Simulation summary

PBE0 predicts that a pair made of an O-site vacancy and a F dopant on an O site in wurtzite BeO (remark: F_O–v_O(-2) has rearranged away from the named sites) has a binding energy ((F_{O}-V_{O})′′ formed from F_{O}′ + V_{O}′, isolated defects minus complex) of 1.46 eV.